First-principles data

crystal; symmetry; case; method; remark; result
PdRaO₂; Cmcm; neutral palladium vacancy, 32-site supercell; r2SCAN; doubtful: the moment doesn't fit the electron count, so bands are partly filled on this k-mesh; "cell spin magnetic moment 1.26 Bohr magnetons; largest local magnetic moment (spin contribution) 0.264 Bohr magnetons"
LaAg2Al2; P4/nmm; (100) surface, 13.2 Å film; PBEsol; -; work function Φ 3.9 eV
Al₂Ni₂PtRu(110) surface; P4mm; film thickness 9.9 Å; LDA; -; electronic DOS in a window of about ±0.2 eV centered on the Fermi energy 0.886 states/eV per atom
FeVTa₂(110) surface; Fm3̄m; film thickness 10.8 Å; r2SCAN; -; "average nearest-neighbor distance 2.595 Å; slab thickness between the outermost nuclei 8.833 Å; closest atom–atom distance 2.499 Å"
Ti₂CSb(101̄0) surface; P6₃/mmc; film thickness 5.6 Å; PBEsol; -; work function Φ 3.2 eV
CrCsTe₂(112̄0) surface; R3̄m; film thickness 6.2 Å; PBEsol; -; work function Φ 3.2 eV
GaZn₃Ag₁₂; P4/mmm; neutral interstitial carbon, vs. pure elements, 32 atoms/cell; GAM; doubtful: it includes the strain energy of another functional's geometry; defect formation energy 4.7 eV
EuBi2O4Br; P4/mmm; -; r2SCAN; -; "electronic DOS in a window of about ±0.4 eV centered on the Fermi energy 0.128 states/eV per atom; near-E_F spin polarization 98.74 %; largest local magnetic moment (spin contribution) 5.881 Bohr magnetons"
Al₂CuSe₄; P4̄2m; neutral aluminum vacancy, 28-site supercell; HSE12s; doubtful: the average over energy may be far from the value at the Fermi level itself, and can even change the other way; electronic DOS in a window of about ±0.4 eV centered on the Fermi energy 0.375 states/eV per atom
ordered CdSe₀.₅Te₀.₅; Cm; substitutional aluminum on the cadmium site (site 3 of 4), 1 in every 16 substituted; HSE06; -; substitution energy E_sub 0.8 eV
ZnCd₂Te₃(100) surface; C2; film thickness 20.2 Å; r2SCAN; -; electron affinity χ 3.9 eV
Fe₃RuTi₄(110) surface; P4/mmm; film thickness 4.2 Å; r2SCAN; -; electronic DOS in a window of about ±0.2 eV centered on the Fermi energy 1.142 states/eV per atom
YCuS2; Pnma; (100) surface, 6.6 Å film; SOGGA; -; VBM depth below vacuum 5.3 eV
Al₈Fe₅; I4̄3m; substitutional bismuth on the iron site (13-fold site), 1 in every 10 substituted; PET-OMat-S (machine-learned potential); -; substitution energy E_sub 2.9 eV
InAgSe₂; R3̄m; substitutional phosphorus on the indium site, 1 in every 7 substituted; r2SCAN; -; substitution energy E_sub 1.8 eV
RhMnSrGe₂; I4̄m2; -; OFR2; -; magnetic moment per atom 0.5 μ_B/atom
Sn₂ZnHf₆(101̄0) surface; P6̄2m; film thickness 19.8 Å; r2SCAN; -; electronic DOS in a window of about ±0.2 eV centered on the Fermi energy 0.847 states/eV per atom
HfZrNbS6; -; sheet; HSE12s; -; electronic DOS in a window of about ±0.4 eV centered on the Fermi energy 0.391 states/eV per atom
Sc₄MgC₂S(112̄0) surface; P6̄m2; film thickness 5.0 Å; r2SCAN; -; electronic DOS in a window of about ±0.2 eV centered on the Fermi energy 0.598 states/eV per atom
MnTl₂Cl₂Br₄; I4/mmm; -; PBEsol+SOC; -; "largest local magnetic moment (spin contribution) 2.936 Bohr magnetons; largest orbital moment magnitude on any atom 0.061 Bohr magnetons"
Ga7As5Sb2; Imm2; neutral Sb-on-As antisite (site 3 of 3), 28-atom cell, from the pure elements; r²SCAN+D3(BJ)-ATM; -; defect formation energy 0.5 eV
Al₅Ti(010) surface; Cmmm; film thickness 12.5 Å; EAM (force field); -; surface energy γ 0.7 J/m²
Pt₅W(100) surface; Cmmm; film thickness 3.9 Å; r²SCAN+SOC; -; electronic DOS in a window of about ±0.2 eV centered on the Fermi energy 0.791 states/eV per atom
Sr2LaTe3; P-3m1; -; PBEsol; -; volume 35 A^3/atom